Calculated properties

Formula; Case; Method; Remark; Result
monolayer of MoS₂ with S replaced by F at 1.4 per nm²; recoil ejection of MoF from the surface, kick along the outward normal to the group MoF as a whole with ligands that it shared with its neighbours, which has 5 Mo-S and 2 F-Mo bonds to the surface and whose Mo lies 1.58 Å below the highest atom, 1.40 nm² cell at 0 K; r2SCAN molecular dynamics; not checked against measurements; "est. post-escape outward K.E. of MoF (recoil energy 15.72 eV) 0.18 eV; est. post-escape outward K.E. of MoF (recoil energy 16.58 eV) 0.55 eV"
clean strained-Si (001) surface (2×1, +3.0% in-plane strain); neutral Te atom on Si's site, 2.51 nm² cell; HSE06-D3(BJ)//r2SCAN+rVV10; "r2SCAN+rVV10 missed its lab check; includes a rearrangement of the surface; its electronic state is in doubt"; "ΔE(9→top), negative when favorable -3.06 eV; E(layer 2) − E(layer 9) -1.24 eV; E(layer 4, under a dimer row) − E(layer 9) -1.55 eV"
H₃PO₄ attack on a MoO₂(OH)-OMoO₂OH cluster representing MoO₃ with Mo–O bond rupture in aqueous medium; no further explicit waters, etchant at 1 mol/L, a path on which the metal first binds the new group; r2SCAN-D4/SMD//B3LYP-D4; "this method missed its lab check; the change with temperature is unreliable; the metal has fewer neighbors than in many solids, so may react far more easily than its film; the metal may hold too few waters; ωB97M-V's barriers on metals are below measured ones; forms with a further bridge, which can be much lower, were left out"; "log10 of the Eyring rate constant per bond (s⁻¹) at 80 °C and 1 M etchant 7.6; log10 of the Eyring rate constant per bond (s⁻¹) at 160 °C and 1 M etchant 6.8"
the reaction Ir(cod)(Cp)* → Ir(cyclo[CCHCHCHCH])(cod)* + H* on Ir(211); cod: 1,5-cyclooctadiene; optB88-vdW//rev-vdW-DF2; "the same calculation in rev-vdW-DF2 missed its lab check; the barrier may be far too high, as the path may not begin at the reactant's lowest pose; DFT didn't follow the whole path"; transition-state energy referenced to the vapor-phase reactant -2.65 eV
(1̄11)-oriented monoclinic ZrO₂ after surface hydroxylation (4.5 × 10¹⁴ OH/cm² in bridging sites); "C atom (bonded to H and 2 C; one of 3 alike) of intact adsorbed pyridine, coverage 0.75 per nm²"; PBEsol ΔSCF on r2SCAN+rVV10 geometries; not checked against measurements; core-level C 1s binding-energy shift relative to C bonded to H and 2 C in gaseous pyridine, a mean over 3 such atoms -0.50 eV
α-gallium mononitride; Zn_Ga–In_Ga complex, net spin 1 μB at charge 0 and 0 μB at charge -1; r²SCAN; such energies were too low in their lab check; "vertical emission energy for recombination of a conduction band electron with the defect in charge state 0 1.96 eV; vertical optical transition energy for electron ionization at q = -1 2.33 eV; vertical hole photoionization energy of the defect in charge state 0 0.41 eV"
dimer-reconstructed Si₀.₅Ge₀.₅(100) bearing OH on Si and H on Ge in all dimers, in an alternating left-right pattern along the row; "Zr atom (in C11H24N3Zr; bonded to 3 N and 5 C, and to O of the surface) of reacted ZrCp(NMe2)3 (turned into C11H24N3Zr (with H from the slab, on O)), coverage 0.82 per nm²"; r2SCAN on r2SCAN+rVV10 geometries; "one random arrangement of the alloy; other products may be lower"; Bader charge on Zr in the ground state 2.38 e
the gas-phase ion-pair formation e⁻ + GaMe2(OAc) → GaMe2⁺ + OAc⁻ + e⁻; -; CCSD(T)//ωB97X-D3(BJ); not checked against measurements; thermochemical threshold at 0 K 7.88 eV
clean InAs(110); reaction As4(g) → As4* (adsorption of a growth species), 1.57 nm² cell; ωB97M-V//r2SCAN+rVV10; not checked against measurements; E_ads (negative for exothermic adsorption) -0.73 eV
InGaZnO₄ (amorphous, surface OH: 6.9 nm⁻²); band of the O-H stretch of hydrogen-bonded OH bonded to Ga and In (one mode per cell) at the reacting site before the step O-H* + MoO2Cl2 → O-MoO2Cl* + HCl, 1.2 nm² cell; r2SCAN+rVV10; "such values missed their lab check in r2SCAN+rVV10; one small patch, and a learned potential made the glass; rough for a hydrogen-bonded group"; 0→1 transition wavenumber (Morse oscillator estimate) 3111 cm⁻¹
hafnon (hafnium(IV) silicate); Ti_Hf–N_O complex, charge 0, spin 1/2, about Cs symmetry, nucleus: O with 1 Si at 1.63 Å and 2 Hf at 2.11 to 2.28 Å, 2.86 Å from the atom with the most spin, mean of 2 alike; r2SCAN on HSE06 geometries; -; atomic spin population (Voronoi partitioning) 0.020 electrons
Ni(CH3N(CH3)CH2C(CH3)O)(dmap) adsorbed on Al-terminated NiAl(100); dmap: 1-dimethylamino-2-propoxide; rev-vdW-DF2; close to its periodic image, so may depend on the cell's size; "total net Bader charge summed over the adsorbate atoms -3.48 e; ΔΦ upon adsorption (1 adsorbate per 1.49 nm²) -1.30 eV; highest harmonic wavenumber of the adsorbate 3069 cm⁻¹"
a-InGaZnO (In:Ga:Zn = 4:1:1); "O atom (bonded to 4 In; to 3 In without the defect; 3.28 Å from the defect) at an O vacancy (charge 0; the missing O was bonded to 4 In; nearest metals In at 1.8 Å, In at 2.1 Å, In at 2.2 Å, In at 2.8 Å and In at 3.5 Å)"; r²SCAN; "such values missed their lab check; a learned potential made the glass; includes a lasting rearrangement of the glass"; "¹⁷O C_Q -2.19 MHz; electric field gradient asymmetry parameter 0.81"
4H-carborundum; Oᵢ–Be_Si complex, 4H polytype, charge -1, Cs symmetry, atom: the defect's O, with 1 C, 1 Si and 1 Be as neighbours; r²SCAN; -; "Einstein wavenumber ν̃_E in the stiffest direction with the remaining atoms held fixed 917 cm⁻¹; middle principal Einstein frequency of the atom with the rest of the lattice held fixed 617 cm⁻¹; ν̃_E (softest axis, all other atoms fixed) 321 cm⁻¹"
bare β-Si3N4(0001); "C atom (bonded to 3 H and N; C-N 1.49 Å; one of 7 alike) of intact adsorbed Sn(NMe2)4, coverage 0.67 per nm²"; PBEsol ΔSCF on r2SCAN+rVV10 geometries; "not checked against measurements; the surface is metastable, as it has a lower form"; C 1s binding energy shift with respect to C bound to 3 H and one N in gas-phase TDMASn 0.53 eV
amorphous In-Ga-O with In:Ga = 3:1; "O atom (bonded to 2 In and 1 Ga; 2.98 Å from the defect) at an O vacancy holding one H (charge +1; as H on metal; the missing O was bonded to 3 In and 1 Ga; nearest metals In at 2.1 Å, In at 2.1 Å, Ga at 2.4 Å, In at 2.6 Å and In at 3.6 Å)"; HSE06 on r2SCAN geometries; "such values missed their lab check; a learned potential made the glass"; ¹⁷O C_Q 6.17 MHz
intact Si-O bond near the Si₄O₅N₂/Si interface on the (001) face; 1.4 Å into the amorphous Si4O5N2 from interface 1, total charge 0, reaction: among the atoms of Si-O + H2, a step that breaks H-H and forms Si-H and O-H; r2SCAN + transition-state theory with a kT/h prefactor; "one path at one site in one model; a more direct path may be much lower; the products have a lower arrangement; not checked against measurements"; "base-10 logarithm of the reverse rate constant (s⁻¹) including zero-point energy at 125 °C 0.1; base-10 logarithm of the reverse rate constant (s⁻¹) including zero-point energy at 400 °C 5.5"
Si₂H₆(ads) → SiH₃SiH₂(ads) + H(ads) on Si-terminated NiSi₂(111), CH₂CHCH₂-precovered at 5.2 nm⁻²; 1.15 nm² cell; harmonic transition-state theory on r2SCAN+rVV10//rev-vdW-DF2; "the same calculation in rev-vdW-DF2 missed its lab check on clean surfaces' barriers; the surface itself rearranges; the layer rearranges into a higher form than its reference, and a lower one may exist; the layer has a lower arrangement that the search missed; counts from the reactant's rearranged layer; the search may have missed a lower arrangement of the layer"; log10 k_b (s⁻¹ per site, unit coverages) at 300 °C -1.3
(101) surface of α-cristobalite SiO₂ with 4.9 chlorine atoms per square nanometer; "etch step (*O)2SiCl2 + HCl(g) + H2O(g) → (*O)SiCl3 + *OH + H2O(g) (HCl breaking the Si-O back bond, with H2O as the proton's relay; once the site has reacted with 1 HCl), 1.63 nm² cell"; r2SCAN+rVV10; -; "length of the new silicon–chlorine bond in the reaction product 2.03 angstrom; length of the new oxygen–hydrogen bond in the reaction product 0.96 angstrom"
cleavage of the Ge–O bond by aqueous OH⁻ in the Ge(OH)₃-OGe(OH)₃ cluster model of GeO₂; 1 further explicit water, etchant at 1 mol/L, associative path; ωB97M-V/SMD//B3LYP-D4; "this method missed its lab check; with so few waters the separated reactants lie too high, so the etchant seems too reactive"; "electronic energy of the reactant complex relative to the isolated reactants -110.6 kJ/mol; electronic energy ΔE of transition state 1 (hydrogen transfer and Ge–O bond formation) referenced to the free reactants -89.0 kJ/mol; electronic energy of INT (adduct) relative to infinitely separated reactants -129.3 kJ/mol; relative electronic energy of TS2 (Ge-O scission, separated reactants as zero) -85.9 kJ/mol; ΔE_elec of the product complex vs. separated reactants -125.0 kJ/mol"
gaseous NiH(dmamp); name: (1-dimethylamino-2-methyl-2-propoxo)hydridonickel; ωB97X-D3(BJ); -; "Ni(center)–H(ligand) distance 1.563 angstrom; distance between the nickel and oxygen atoms 1.808 angstrom; distance between the nickel and nitrogen atoms 2.080 angstrom; θ(H–Ni–N) 107 deg; θ(H–Ni–O) 152 deg; θ(N–Ni–O) 88 deg"
bare Ru(0001) surface; band of the antisymmetric Ru-N stretch of NH bonded to three Ru (2 modes per cell) at the reacting site after the step NH2* → NH* + H* (earlier: NH2 is adsorbed alone), 1.0 nm² cell; r2SCAN+rVV10; the product may have lower forms; "average length of the stretching bonds 2.008 angstrom; k_∥ (Cartesian, interatomic, along the bond) 10.1 eV/Å²"
formation of [WO₂(C₆H₄O₂)₂]²⁻ and 2 H₂O from [WO₃(C₆H₄O₂)(H₂O)]²⁻ and C₆H₆O₂ in aqueous solution; ligand, in any protonation state: catecholate; ωB97M-V/SMD//B3LYP-D4 with 12 explicit outer waters; not checked against measurements, and ωB97M-V/SMD's mean absolute error on binding constants is 2.5 log units; "log10 equilibrium constant (25 °C) 4.5; Δ_rG⦵(25 °C) -25.6 kJ/mol"
individual Bi atom on the (111) surface of Rh; -; RPBE; the same calculation in r2SCAN+rVV10 missed its lab check on barriers; minimum activation energy for surface diffusion by hopping 0.158 eV